compound; symmetry; functional; result
Pd₆Au₃Al; P2₁/m; r²SCAN; calculated energy gap including spin-orbit interaction 0.00 eV
CaAu₆Sb₂; C2/m; r²SCAN; "n(Au 5d) per atom summed over filled states 9.7; DOS-weighted average of E − E_F over occupied Au 5d states -4.60 eV; n(Sb 5s) per atom summed over filled states 1.8; DOS-weighted average of E − E_F over occupied Sb 5s states -9.57 eV; n(Sb 5p) per atom summed over filled states 3.6; DOS-weighted average of E − E_F over occupied Sb 5p states -3.72 eV"
Hf₂MnSi₂; P4/mbm; r²SCAN; bulk modulus 142 GPa
lithium superoxide (LiO₂); Pbca; r²SCAN; "shear modulus of elasticity 22.8 GPa; Young modulus 58.4 GPa; Poisson's ratio 0.28; density ρ 2.25 g/cm³; bulk modulus of elasticity 40.3 GPa; elastic anisotropy index Aᵁ 2.9"
TlNpSnCl6; P-31c; HSE; calculated E_g^dir 3.72 eV
Sc₄RhCu₂Ag; R3̄m; r²SCAN; "wavelength of the reflectance dip 440 nm; R_min at the reflectivity dip 31 %"
AcOs2Si2; I4/mmm; r²SCAN; "wavelength of the reflectance dip 620 nm; R_min at the reflectivity dip 35 %"
Cr(Se₂O₅)(HSeO₃); Pnma; r²SCAN+U; "largest magnetic moment from the spin density integrated over an atomic sphere 2.43 Bohr magnetons; splitting between spin-up and spin-down bands averaged over the top 1 eV of filled states 0.001 eV; average spin splitting in the lowest 1 eV of unoccupied states 0.016 eV; energy of the most stable non-altermagnetic spin configuration with respect to the most stable altermagnetic one 0.4 meV per magnetic atom"
wadsleyite-type manganese orthogermanate; -; r²SCAN+U; "V_zz(Ge) 7.20 ×10²¹ V/m²; electric field gradient asymmetry η at the germanium nucleus 0.04; magnitude of C_Q(Ge) 34.1 MHz; highest-frequency Ge NQR line 5.69 MHz"
Gd₃ZnO; Pm3̄m; r²SCAN; "n(O 2p) per atom summed over filled states 4.8; DOS-weighted average of E − E_F over occupied O 2p states -6.27 eV"
gadolinium zirconate (Gd₂Zr₂O₇); P2₁/c; r²SCAN; "mean Bader charge on gadolinium atoms 2.16 e; mean Bader charge on zirconium atoms 2.64 e; mean Bader charge on oxygen atoms -1.37 e"
In₂AlF₉; P321; r²SCAN; "density-of-states mass of conduction electrons 0.53 m0; effective density of states for electrons at T = 300 K 9.6e+18 cm⁻³; ΔE to next CB 3.14 eV; effective mass (holes) 4.5 m0; m_h* (DOS) 13 m0; 300 K effective density of valence-band states N_V 1.2e+21 cm⁻³"
cobalt phosphoselenide (CoPSe); P2₁/c; r²SCAN; "effective mass of holes at 13° to the a-axis 0.28 m0; m_h at 13° to the (001) plane normal 0.33 m0; b-axis hole mass m_h,b 0.90 m0"
Ho6WO12; R-3; r²SCAN; "K/μ 2.15; longitudinal speed of sound 5.43 km/s; transverse wave speed c_T 2.91 km/s; mean acoustic wave velocity 3.25 km/s; T_D 409 K; minimum phonon thermal conductivity 1.1 W/mK"
Fr3GaO3; C2/m; r²SCAN+rVV10; "distance between the nearest gallium and oxygen atoms 1.85 Å; distance between the nearest francium and oxygen atoms 2.94 Å"
SrSnSe₂; P4/mmm; r²SCAN+rVV10; "K/μ 1.84; longitudinal speed of sound 4.08 km/s; transverse wave speed c_T 2.29 km/s; mean acoustic wave velocity 2.55 km/s; T_D 248 K; minimum phonon thermal conductivity 0.51 W/mK"
Ag₅PdF₈; I4̄; r²SCAN shifted to the HSE06 gap; "direct absorption edge (α = 10 μm⁻¹) 1.22 eV; direct absorption coefficient at 589 nm 40 per μm; ideal solar cell efficiency η (thickness L = 0.5 μm, direct absorption) 26.8 %"
HfZr₂Co₂; P4/mbm; r²SCAN; "5d-projected local density of states at the Fermi level per eV per hafnium atom 1.27; 4d-projected local density of states at the Fermi level per eV per zirconium atom 0.94; 3d-projected local density of states at the Fermi level per eV per cobalt atom 0.71"
MgMnSc₄S₈; R3m; r²SCAN; "V_zz(Mg) 0.31 ×10²¹ V/m²; electric field gradient asymmetry η at the magnesium nucleus 0.00; magnitude of C_Q(Mg) 1.48 MHz; highest-frequency Mg NQR line 0.445 MHz; V_zz(Mn) -0.067 ×10²¹ V/m²; electric field gradient asymmetry η at the manganese nucleus 0.00"
PrPoCl; P4/nmm; r²SCAN+rVV10; mean atomic volume 28.8 Å³/atom
Cs₄Pr₃BiS₈; R3̄m; r²SCAN+rVV10 shifted to the HSE06 gap; "RI (long-wavelength limit) 2.29; ion-clamped dielectric constant 5.22; RI at 589 nm 2.42; birefringence in the long-wavelength limit 0.112; optical anisotropy Δn (589 nm) 0.149; constringence 12"
C₈H₁₀; P2₁/c; r²SCAN+rVV10; "shear modulus of elasticity 5.3 GPa; Young modulus 13.4 GPa; Poisson's ratio 0.27; density ρ 1.17 g/cm³; bulk modulus of elasticity 9.7 GPa; elastic anisotropy index Aᵁ 0.70"
Hf₃Rh₂Ir; P3̄m1; r²SCAN; ΔE_f -0.92 eV atom⁻¹
AsCl5; Pmmn; HSE; "calculated E_g^dir 2.58 eV; calculated energy gap including spin-orbit interaction 2.56 eV"